compound, symmetry, experiment, functional, enthalpy of formation [eV per atom]
NaMgP, P-43m, -, HSEsol, -0.67
AgVF4, I41md, -, r²SCAN+rVV10, -2.52
Nb2SnC MAX phase, P63/mmc, -, r²SCAN+rVV10, -0.52
KCaO6(O2), Iba2, -, DFT-r2SCAN, -0.82
CsClO3, R3m, "formation enthalpy -411.7 kJ/mol, or -0.8534 eV/atom (298.15 K)", r²SCAN+rVV10, -0.90
Mg2MnPI3, P3m1, -, r²SCAN+rVV10, -1.00
Ca(BH4)2, I-42d, -, DFT-HSE06, -0.36
LiCaAgC4, P1, -, DFT-r2SCAN, 0.24